First-principles data

α-cristobalite SiO2(101) with 4.9 single silanols per nm², reaction O-BCl(OH)* + H2O → O-B(OH)2* + HCl (co-reactant's ligand exchange; following O-H* + BCl3 → O-BCl2* + HCl and then O-BCl2* + H2O → O-BCl(OH)* + HCl; the grafted B is bonded to one O of the surface), 1.63 nm² cell | r²SCAN+rVV10 | ΔE_ZPE for the forward barrier from the adsorbed state: -0.15 eV | zero-point energy correction to the transition-state energy relative to the separated reactants: -0.03 eV | ΔZPE_ads (pre-reaction state): 0.12 eV | ZPE(separated products) − ZPE(separated reactants): 0.00 eV
chlorinated α-Al2O3(0001) (5.1 nm⁻² terminal Cl, 5.1 nm⁻² μ-OH), reaction O-H* + Zr(NMe2)4 → O-Zr(NMe2)3* + HNMe2 (first ligand exchange), periodic surface cell, 1.37 nm² | r²SCAN+rVV10 | zero-point-energy correction to E_a (intermediate as reference): -0.04 eV | zero-point energy correction to the transition-state energy relative to the separated reactants: 0.07 eV | zero-point vibrational contribution to ΔE_ads in the pre-reaction state: 0.07 eV
GaN(10-10) passivated with a single NH2 on every outermost Ga and a single H on every outermost N, etch step *Ga + *NH + HF(g) + H2O(g) → *Ga-F + *NH-H + H2O(g) (HF splitting its H-F bond over Ga and NH, with H2O as the proton's relay), supercell cross-section 0.99 nm² | r²SCAN+rVV10 | ZPE(TS) − ZPE(adsorbed reactant): 0.01 eV | ZPE correction to the transition-state energy relative to the separated reactants: 0.18 eV | ΔE_ZPE (coadsorption of both molecules, before reaction): 0.17 eV | ZPE(separated products) − ZPE(separated reactants): 0.11 eV
LiF (100), ligand transfer F* + SiI(CH3)3 → I* + SiF(CH3)3, which hands I to a top Li atom (originally bonded to 5 F), 1.18 nm^2 surface supercell | r²SCAN+rVV10 | zero-point vibrational energy correction to the barrier from the adsorbed state: -0.02 eV | zero-point energy correction to the transition-state energy, relative to the separated reactants: -0.02 eV | change in zero-point energy on adsorption, before reaction: 0 eV
Ge(111) with a monolayer of H (one on each outermost Ge atom), etch step (*Ge)SiH2(OH) → *GeH + SiH(OH)(g) (SiH(OH) leaving), supercell cross-section 1.25 nm² | r²SCAN+rVV10 (remark: the saddle covers only part of the step) | ZPE correction to the activation barrier: -0.09 eV
otherwise H-covered Ge(001)-2×1, reaction GeCl4(g) → GeCl3* + Cl* (dissociative adsorption; GeCl3 goes to the Ge atom and Cl to the Sn atom) at the two atoms of one dimer (bare Ge and bare Sn), 2.56 nm² cell | r²SCAN+rVV10 (remark: the saddle covers only part of the step) | zero-point correction to E_a from the adsorbed state: -0.03 eV | zero-point energy correction to the transition-state energy relative to the separated reactants: -0.02 eV
H-terminated 4H-SiC(0001) with one H per surface Si, reaction Si-H* + ZnEt2 → Si-ZnEt* + C2H6 (ligand exchange on a hydrogen-ended surface), slab area 0.98 nm² per cell | r²SCAN+rVV10 (remark: on the hexagonally stacked one of this polytype's two terraces) | ΔE_ZPE for the forward barrier from the adsorbed state: -0.06 eV | zero-point energy correction to the transition-state energy relative to the separated reactants: -0.04 eV | ΔZPE_ads (pre-reaction state): 0.01 eV | ZPE(separated products) − ZPE(separated reactants): 0.06 eV
Si(100)-(2×1), with one Cl on each dimer atom, etch step (*Si)SiCl3 + H2O(g) → *SiH + SiCl3(OH)(g) (H2O breaking the last Si-Si back bond; once the site has reacted with 2 Cl2), 1.18 nm² cell | r²SCAN+rVV10 (remark: includes the strain of a crowded layer; the saddle covers only part of the step; the saddle may be that of another motion) | ZPE(TS) − ZPE(adsorbed reactant): -0.01 eV | ZPE correction to the transition-state energy relative to the separated reactants: 0.07 eV
pristine Al(111) surface, reaction H2O → OH* + H* (dissociative adsorption), periodic surface cell, 1.10 nm² | r²SCAN+rVV10 | zero-point correction to E_a from the adsorbed state: -0.20 eV | zero-point energy correction to the transition-state energy relative to the separated reactants: -0.13 eV | zero-point vibrational contribution to ΔE_ads in the pre-reaction state: 0.07 eV | difference in zero-point energy between the product and the separated reactants (product minus reactants): -0.09 eV
amorphous Si3N4 with 4.3 NH2 and 4.3 NH per nm², etch step (*N)2(*NH)SiF + HF(g) → (*N)(*NH)SiF2 + *NH (HF breaking the Si-N back bond (to *N)), at the Si that starts bonded to F at 1.61, N at 1.70, N at 1.78 and N at 1.82 Å, whose 1.78 Å bond breaks, 1.16 nm² cell | r²SCAN+rVV10 (remark: a proton is already shared or passed in the adsorbed state; one patch of a glass that a learned potential made; one site of one small amorphous model; the surface is metastable, as it has a lower form) | ZPE(TS) − ZPE(adsorbed reactant): -0.02 eV | vibrational zero-point correction to ΔE_ads of the unreacted molecule: 0.06 eV
fluorinated (10-10)-oriented wurtzite ZnO, fluorine areal density 11.9×10¹⁴ cm⁻², ligand transfer F* + WCl6 → Cl* + WFCl5, which hands Cl to a top Zn atom (originally bonded to 4 F and 1 O), 1.34 nm^2 surface supercell | r²SCAN+rVV10 (remark: the surface is metastable, as it has a lower form) | zero-point vibrational energy correction to the barrier from the adsorbed state: 0.00 eV | zero-point energy correction to the transition-state energy, relative to the separated reactants: 0.01 eV | change in zero-point energy on adsorption, before reaction: 0.02 eV | ΔE_ZPE for the reaction, from isolated reactants to isolated products: 0.00 eV
bare rutile GeO2(110), etch step SOCl2(g) → Cl (on 1 Ge) + SOCl (on 1 Ge and 1 O) (SOCl2 breaking its S-Cl bond), 1.07 nm² cell | r²SCAN+rVV10 (remark: sensitive to the slab's thickness) | ZPE(TS) − ZPE(adsorbed reactant): -0.02 eV | ZPE correction to the transition-state energy relative to the separated reactants: 0.02 eV | vibrational zero-point correction to ΔE_ads of the unreacted molecule: 0.04 eV | ΔE_ZPE for forming the product from the separated reactants: 0.05 eV
monolayer MoS2, with one top S in 16 missing, reaction TiCl4 → TiCl3* + Cl* (dissociative adsorption), periodic surface cell, 1.40 nm² | r²SCAN+rVV10 (remark: the saddle may be that of another motion) | zero-point correction to E_a from the adsorbed state: 0.00 eV | zero-point energy correction to the transition-state energy relative to the separated reactants: 0.02 eV
bare RuO2(110), etch step CCl4(g) → CCl3 (on 1 Ru) + Cl (on 1 Ru), where the CCl3 is held only through its Cl, with no bond from its C to the surface (CCl4 breaking its C-Cl bond), 1.18 nm² cell | r²SCAN+rVV10 (remark: r2SCAN+rVV10's magnetism here may be an artefact) | zero-point vibrational energy correction to the barrier from the adsorbed state: -0.03 eV | zero-point energy correction to the transition-state energy, relative to the separated reactants: 0.01 eV | change in zero-point energy on adsorption, before reaction: 0.04 eV
otherwise clean GaN(10-10) slab with a single Mg atom in the nearest like top site that has no bond to the site, reaction H* + H* → H2(g) (recombinative desorption) at two bonded surface atoms (Ga-H and N-H), periodic surface cell, 1.32 nm² | r²SCAN+rVV10 | zero-point energy correction to the activation energy: -0.16 eV | ΔZPE of reaction (to separated products): -0.23 eV
Ta(110) with 3.3×10¹⁴ cm⁻² Cl adsorbed on the terrace, etch step *TaOCl2 + *Cl → TaOCl3(g) (the Ta is an adatom, and takes Cl from the terrace), 1.23 nm^2 surface supercell | r²SCAN+rVV10 | ZPE correction to the activation energy: -0.01 eV | ΔZPE of reaction with the products at infinite separation: -0.01 eV